Q: What does transition-state theory on RPBE//r²SCAN+rVV10 give for the reaction O-InMe2* + H2O2 → O-InMe(OMe)* + H2O (oxidant's insertion; following O-H* + InMe3 → O-InMe2* + CH4; the grafted In is bonded to one O and one OH of the surface) on α-cristobalite SiO2(101) with 4.9 single silanols per nm² (1.63 nm² cell) (remark: not checked against measurements; a higher saddle may lie on the way; other bonds change too)?
A: The base-10 logarithm of the forward reaction rate (s⁻¹ per vacant site) for the gaseous reactant at 1 Torr and 100 °C is -6.9, the base-10 logarithm of the forward reaction rate (s⁻¹ per vacant site) for the gaseous reactant at 1 Torr and 200 °C is -5.1, the base-10 logarithm of the forward reaction rate (s⁻¹ per vacant site) for the gaseous reactant at 1 Torr and 300 °C is -3.9, the base-10 logarithm of the forward reaction rate (s⁻¹ per vacant site) for the gaseous reactant at 1 Torr and 400 °C is -3.1, the decadic logarithm of the unimolecular rate constant (s⁻¹) for reaction of the adsorbed complex at 100 °C is 1.6 and the decadic logarithm of the unimolecular rate constant (s⁻¹) for reaction of the adsorbed complex at 200 °C is 4.1.

Q: What does transition-state theory on HSE06-D3(BJ)//r²SCAN+rVV10 with a ωB97M-V cluster correction give for the etch step (*Ge)2(*GeH)Ge(OH) + HF(g) → (*Ge)2GeF(OH) + *GeH2 (HF breaking the Ge-Ge dimer bond) on Ge(100)-(2×1) surface with one OH and one H per dimer (all OH on the same side of the dimer row) (at the Ge that starts bonded to O at 1.80, Ge at 2.44, Ge at 2.45 and Ge at 2.51 Å, whose 2.51 Å bond breaks, 1.28 nm² cell) (remark: r2SCAN+rVV10 missed its lab check on barriers)?
A: The base-10 logarithm of the reaction rate in s⁻¹ per unoccupied site, starting from the gaseous reactant at 1 Torr and 250 °C is -7.5, the base-10 logarithm of the reaction rate in s⁻¹ per unoccupied site, starting from the gaseous reactant at 1 Torr and 600 °C is -3.1, the decadic logarithm of the barrier-crossing rate constant in s⁻¹ from the adsorbed state at 25 °C is -16.7, the decadic logarithm of the barrier-crossing rate constant in s⁻¹ from the adsorbed state at 250 °C is -3.7 and the decadic logarithm of the barrier-crossing rate constant in s⁻¹ from the adsorbed state at 600 °C is 3.3.